DFT results

compound & space group & system & functional & remark & result \\
\hline
OH/H-terminated Si(100)-(2×1) (one of each per dimer, all OH on the same side of the dimer row) & - & C atom (in C5H2F6O2; bonded to H and 2 C) of reacted hexafluoroacetylacetone (enol) (inserted into a surface Si-Si bond), adsorbed at an areal density of 0.85/nm² & HSE06 ΔSCF on r²SCAN+rVV10 geometries & not checked against measurements; other products may be lower & C 1s binding energy shift vs. C bound to H and 2 C in gaseous hexafluoroacetylacetone -2.39 eV \\
the gas-phase dissociative electron attachment e⁻ + SiOI → SiO + I⁻ & - & - & CCSD(T)//ωB97X-D3(BJ) & not checked against measurements & 0 K thermochemical threshold energy -2.51 eV \\
aqueous conversion of H3PO4 and Si(OH)2(NHSiH3)2 into SiH3(NH2) and Si(OH)2(NHSiH3)(OP(O)(OH)2) & - & un-ionized molecules at 1 M in pure water, without explicit solvation & LC-ωPBE-D3(BJ)/SMD//B3LYP-D4 & checked against only a few measurements & free energy of reaction ΔG_r (T = 25 °C) -29.5 kJ mol⁻¹ \\
Cu (copper) & No. 225 & impurity-diffusion jump of one cobalt atom into a neighboring copper vacancy, jump vector (0, 0.5, 0.5) in fractional coordinates, jump length 2.53 Å & RPBE & not checked against measurements; the saddle point is unconfirmed & migration barrier 0.73 eV \\
bond cleavage in Ta(CH3)(NH)Cl2* yielding Ta(CH3)NCl2* + H* on ε-TaN(10-11) terminated by N atoms & - & - & harmonic transition-state theory on RPBE//rev-vdW-DF2 & the barrier may be far too high, as the path may not begin at the reactant's lowest pose & log10 of the forward rate constant in s⁻¹ at 200 °C 1.6; log10 of the forward rate constant in s⁻¹ at 300 °C 3.8; log10 of the forward rate constant in s⁻¹ at 400 °C 5.4; log10 of the reverse rate constant in s⁻¹ at 300 °C, per site at unit coverages -3.0 \\
α-cristobalite SiO2(101) slab terminated by 4.9 single Si–OH groups per nm² of surface & - & etch step (*O)3SnF + HF(g) + H2O(g) → (*O)2SnF2···*OH + H2O(g) (HF adding across the Sn-O back bond, with H2O as the proton's relay; Sn in place of the reacting Si atom), in-plane cell area of 1.63 nm² & r²SCAN+rVV10 & - & zero-point contribution to the pre-reaction co-adsorption energy of the two molecules 0.21 eV; zero-point vibrational energy (ZPVE) correction to the reaction energy, with reactants and products at infinite separation 0.11 eV \\
Σ5 (430)/(100)[001] asymmetric tilt grain boundary in diamond-cubic C & - & - & HSE06 & not checked against measurements & γ_GB 3.024 J/m2 \\
gaseous MgH⁻ & - & anion of: magnesium monohydride & ωB97M-V//ωB97X-D3(BJ) & - & 2S+1 (ground state) 1 \\
Co/Si-terminated CoSi(100) with one Si atom 3.0 Å below the surface replaced by Al & - & - & r²SCAN+rVV10 on rescaled rev-vdW-DF2 geometries & the same calculation in rev-vdW-DF2 missed its lab check on pure metals; the slab may have a lower magnetic state & ΔE_seg (this site minus the equivalent site at 4.4 Å depth) 0.02 eV \\
reaction cymene* → cyclo[C(CH(CH3)2)CHCHC(CH2)CHCH]* + H* on Ru(0001) & - & cymene: p-cymene & harmonic transition-state theory on optB88-vdW//rev-vdW-DF2 & the same calculation in rev-vdW-DF2 missed its lab check on barriers & log10 of the forward rate constant in s⁻¹ at 200 °C 11.1; log10 of the forward rate constant in s⁻¹ at 300 °C 11.5; log10 of the forward rate constant in s⁻¹ at 400 °C 11.8; log10 of the reverse rate constant in s⁻¹ at 300 °C, per site at unit coverages 6.3; common logarithm of the reaction probability per molecule striking the surface from the gas at 300 °C 0.0 \\
erbium-doped tetragonal Hf0.5Zr0.5O2 (space group P42/nmc) with Er on 6.25% of its cation sites and compensating vacancies on 1.56% of its O sites & - & stress-free, Hf15Zr15Er2O63 SQS supercell, one configuration & r2SCAN & not checked against measurements & min(a_pc, b_pc, c_pc) 5.091 angstrom; second-longest pseudocubic lattice parameter 5.098 angstrom; long-axis lattice parameter of the pseudocubic cell 5.191 angstrom \\
w-GaN:Sc with Sc at 33.3% of cation sites & - & (0001) film, ε_xx = ε_yy = -1%, single SQS cell (Ga32Sc16N48), single ferroelectric domain & r2SCAN & the same calculation in r2SCAN+rVV10 missed its lab check & clamped-film piezoelectric coefficient d33,f along the film normal 5.05 pm/V \\